## ordered BaSe0.75Te0.25 (I4/mmm)
PBEsol+D3 results
V/N: 36.3 Å3/atom